Ir2CrGa (I4/mmm)
functional: r2SCAN + spin-orbit coupling
magnetic anisotropy constant K: -2.32 MJ/m³
E_MAE: -0.79 meV per magnetic atom

Au4Mn (I4/m)
functional: r2SCAN + spin-orbit coupling
magnetic anisotropy constant K: 0.028 MJ/m³
E_MAE: 0.015 meV per magnetic atom
experiment: magnetic anisotropy constant 0.3 MJ/m³ (Ni4Mo type (ordered), single crystal, 0 K, uniaxial, easy axis c, at absolute zero, twinned crystal, torque method)

CoMn3Ti4 (P4/mmm)
functional: r2SCAN + spin-orbit coupling
magnetic anisotropy constant K: -0.14 MJ/m³
E_MAE: -0.023 meV per magnetic atom

CoFe5 (P4/mmm)
functional: r2SCAN + spin-orbit coupling
magnetic anisotropy constant K: -0.19 MJ/m³
E_MAE: -0.014 meV per magnetic atom

Sc3FeZn2 (P4/mmm)
functional: r2SCAN + spin-orbit coupling
magnetic anisotropy constant K: -0.040 MJ/m³
E_MAE: -0.026 meV per magnetic atom

Co6Ti5Sc (Immm)
functional: r2SCAN + spin-orbit coupling
magnetic anisotropy constant K: 0.0059 MJ/m³
E_MAE: 0.0010 meV per magnetic atom
μ₀H_a: 0.045 T
hardness parameter κ: 0.26
upper bound on (BH)_max: 10 kJ/m³

MnCr5 (C2/m)
functional: r2SCAN + spin-orbit coupling
magnetic anisotropy constant K: 0.040 MJ/m³
E_MAE: 0.0033 meV per magnetic atom

ZnNi2MnN (P4/mmm)
functional: r2SCAN + spin-orbit coupling
magnetic anisotropy constant K: -3.73 MJ/m³
E_MAE: -1.3 meV per magnetic atom

CrRb2O3 (C2/c)
functional: r2SCAN + spin-orbit coupling
magnetic anisotropy constant K: 0.027 MJ/m³
E_MAE: 0.017 meV per magnetic atom

C8H10FeO4 (P-1)
functional: r2SCAN + spin-orbit coupling
magnetic anisotropy constant K: 0.030 MJ/m³
E_MAE: 0.039 meV per magnetic atom

CoFe6V (P4/mmm)
functional: r2SCAN + spin-orbit coupling
magnetic anisotropy constant K: 0.057 MJ/m³
E_MAE: 0.0042 meV per magnetic atom
μ₀H_a: 0.077 T
hardness parameter κ: 0.14
upper bound on (BH)_max: 109 kJ/m³

CoHf2As2 (P63/mmc)
functional: r2SCAN + spin-orbit coupling
magnetic anisotropy constant K: -0.45 MJ/m³
E_MAE: -0.24 meV per magnetic atom